Formula  Space group  System  Method  Remark  Result
Cu2POF5  Imm2  -  PBEsol  doubtful  average electronic part of the relative permittivity 2.608; long-wavelength index of refraction (isotropic average) 1.615
Zr3Ti3Ge2As  P-62m  -1% biaxial strain in the (0001) plane  PBEsol  -  lowest Γ-point phonon frequency excluding acoustic modes (imaginary reported as negative) 141.3 cm⁻¹
cesium rubidium lithium iodide (CsRbLi4I6)  C2/m  -  PBEsol  -  incompressibility 16 GPa
RhCu2  Fd-3m  -  PBEsol  -  formation energy from the elements 0.1 eV atom⁻¹
IrAg2In3  P2/m  -  HSE12s  -  calculated band gap 0.0 eV
Zn2SnGeN4  I-4  -  HSE06  -  calculated band gap 2.1 eV
hafnium zirconium molybdenum nitride (HfZrMoN2)  R3m  -  PBEsol  -  in-plane ρλ product 12.76 10⁻¹⁶ Ω m²; ρλ figure of merit for c-axis transport 9.920 10⁻¹⁶ Ω m²; ν_VRH 0.307; speed of sound (longitudinal, polycrystalline) 6.236 km/s; S-wave velocity of the polycrystalline material 3.288 km/s; Debye temperature ΘD from the average sound velocity 468.0 K
Pb2SnS2Te  P-3m1  +1.2% uniaxial strain along [0001]  HSE06  -  calculated smallest valence-to-conduction band gap at the same k-point 0.588 eV; elastic strain energy 0.625 meV atom⁻¹; longitudinal stress in uniaxial tension (+) or compression (−) 0.617 GPa
Ta2Sn  I4/mmm  -  PET-MAD-S 1.6 (machine-learned potential)  -  formation energy from the elements 0.0 eV atom⁻¹
In5NAs4  Imm2  -  r2SCAN  -  average DOS within approximately ±0.2 eV of the Fermi level 0.021 states/eV per atom
SrPtNi intermetallic  Imma  -  LDA  doubtful: it includes the strain energy of another functional's geometry  formation energy from the elements -0.5 eV atom⁻¹
YPtAuAg intermetallic  I-4m2  uniaxial strain ∥ [001]: +0.5%  PBEsol  -  lowest Γ-point phonon frequency excluding acoustic modes (imaginary reported as negative) 93.41 cm⁻¹
ordered YSc0.5In0.5N2  P4mm  (001) in-plane biaxial strain of -1%  SCAN  -  elastic strain energy 2.895 meV atom⁻¹; mean in-plane stress (negative in compression) -3.564 GPa
PNO  I212121  +1.6% uniaxial strain along [100], other dimensions held  r2SCAN+D4  -  lowest Γ-point phonon frequency excluding acoustic modes (imaginary reported as negative) 228.3 cm⁻¹; average electronic part of the relative permittivity 3.047; long-wavelength index of refraction (isotropic average) 1.746
A15 AuV3  -  (110) in-plane biaxial strain of -0.8%  PET-MAD-S 1.6 (machine-learned potential)  -  lowest Γ-point phonon frequency excluding acoustic modes (imaginary reported as negative) 74.95 cm⁻¹
FeMn3Al4  P4/mmm  -  r2SCAN+SOC  -  average DOS within approximately ±0.2 eV of the Fermi level 0.614 states/eV per atom; maximum site-projected spin moment 2.916 μB; maximum on-site orbital magnetic moment (absolute value) 0.016 μB
Sn2CGe  P63mc  -  HSEsol  without LO-TO splitting  maximum zone-center phonon frequency (no LO-TO splitting) 566 cm⁻¹
lead tin telluride (PbSn5Te6)  C2/m  -  r2SCAN  doubtful: the gap is so narrow that the bands may be inverted  electron effective mass m* 0.12 mₑ
GeSi2  I-4m2  +2.4% [001] uniaxial strain, lateral dimensions fixed  HSE06  -  calculated band gap 1.0 eV
infinite-layer CuCaO2  -  (100) in-plane biaxial strain of +3%  PBEsol  -  average DOS within approximately ±0.2 eV of the Fermi level 0.179 states/eV per atom; mean Fermi velocity ⟨vF⟩ 6.630 10⁵ m/s; elastic strain energy 13.17 meV atom⁻¹; mean in-plane stress (negative in compression) 6.021 GPa
strontium niobium oxide (SrNbO3)  P4/mbm  -  mBEEF  -  average DOS within approximately ±0.2 eV of the Fermi level 0.249 states/eV per atom
NiSiO3  R-3  -2.25% [0001] uniaxial strain, lateral dimensions fixed  rigid-ion Morse (force field)  -  lowest Γ-point phonon frequency excluding acoustic modes (imaginary reported as negative) 182.4 cm⁻¹
ZrFeIrIn intermetallic  F-43m  -  SOGGA  without LO-TO splitting  maximum zone-center phonon frequency (no LO-TO splitting) 216 cm⁻¹
TiPdGeSi  Pmn21  -  r2SCAN  -  calculated band gap 0.0 eV